DFT results

When Bi2Ta3NbGe4Sb2 in No. 107 is calculated with PBE+rVV10L, the electronic DOS in a window of about ±0.4 eV centered on the Fermi energy is 0.304 states/eV per atom.
We ran DFT (PBE) on Bi_Se (site 5 of 8) in TaWMo2Se8 in No. 156 (1 in every 24 substituted) and found that its electronic DOS in a window of about ±0.4 eV centered on the Fermi energy is 0.193 states/eV per atom.
We ran DFT (PBE) on HfZrSi2 in No. 31 and found that its electronic DOS in a window of about ±0.4 eV centered on the Fermi energy is 0.287 states/eV per atom.
When Sn4Si4C5Ge3 in No. 6 is calculated with DFT (r2SCAN), the electronic DOS in a window of about ±0.4 eV centered on the Fermi energy is 0.119 states/eV per atom.
We ran DFT (PBE) on As_C (site 1 of 2) in Si2CGe in No. 156 (1 in every 8 substituted) and found that its electronic DOS in a window of about ±0.4 eV centered on the Fermi energy is 0.144 states/eV per atom.
We ran DFT (r2SCAN) on Fe3CoNi8 in No. 10 and found that its electronic DOS in a window of about ±0.4 eV centered on the Fermi energy is 0.526 states/eV per atom, its spin polarization P close to the Fermi level is -47.02 % and its largest atomic spin magnetic moment is 3.087 μB.
When HfNbS4 in No. 164 is calculated with PBE+D3(BJ), the electronic DOS in a window of about ±0.4 eV centered on the Fermi energy is 0.340 states/eV per atom.
When V_Ta (q = 0) in TaMoSe4 in No. 187 (calculated in a cell of 24 atoms) is calculated with DFT (r2SCAN), the electronic DOS in a window of about ±0.4 eV centered on the Fermi energy is 0.281 states/eV per atom.
When CaSiGe in No. 160 is calculated with MS2, the electronic DOS in a window of about ±0.4 eV centered on the Fermi energy is 0.215 states/eV per atom.
When Sc9B3InSn2 in P-3m1 is calculated with TPSS, the electronic DOS in a window of about ±0.4 eV centered on the Fermi energy is 0.458 states/eV per atom.
We ran DFT (PBEsol) on L12 Pd3Fe and found that its electronic DOS in a window of about ±0.4 eV centered on the Fermi energy is 0.985 states/eV per atom, its spin polarization P close to the Fermi level is -43.43 % and its largest atomic spin magnetic moment is 3.315 μB. Experimentally, it has an ordered moment of 2.72 μB (Cu3Au type, for Fe, ordered state).
We ran DFT (PBE) on TiVO4 in No. 7 and found that its electronic DOS in a window of about ±0.4 eV centered on the Fermi energy is 0.352 states/eV per atom, its spin polarization P close to the Fermi level is 91.84 % and its largest atomic spin magnetic moment is 0.933 μB.
When N substituting for S (site 2 of 3) in Pt2S3Te in P3m1 (1 in 12) is calculated with vdW-DF-C09, the electronic DOS in a window of about ±0.4 eV centered on the Fermi energy is 0.280 states/eV per atom.
We ran DFT (PBEsol) on N_O (6-fold site) in Sr2SnRuO6 in No. 87 (x_N = 16.7%) and found that its electronic DOS in a window of about ±0.4 eV centered on the Fermi energy is 0.441 states/eV per atom, its spin polarization P close to the Fermi level is 24.44 %, its net μ_spin per cell is 1.013 μB and its largest atomic spin magnetic moment is 0.554 μB.
We ran DFT (r2SCAN) on In_Pd in NiAs-type PdTe (1 in every 16 substituted) and found that its electronic DOS in a window of about ±0.4 eV centered on the Fermi energy is 0.512 states/eV per atom.
When Co2PtPd in No. 65 is calculated with revTPSS, the electronic DOS in a window of about ±0.4 eV centered on the Fermi energy is 1.076 states/eV per atom, the spin polarization P close to the Fermi level is -66.44 % and the largest atomic spin magnetic moment is 1.976 μB.